First-principles data

## pristine (1̄11) facet of m-HfO₂, surface Hf atom (bonded to 6 O and H, and to C of the adsorbate; 1.5 Å below the adsorbate-free surface's top heavy atom) beside intact adsorbed Hf(NEtMe)4, coverage = 0.76/nm2
PBEsol ΔSCF on r2SCAN+rVV10 geometries results
remark: its lab check passed, but had no case like this; its calibration, in a metal, may not carry over; less sure for a transition metal in a compound
core-level Hf 4f7/2 binding energy (from the vacuum level of the adsorbate-free surface, calibrated to one measured line): 21.18 eV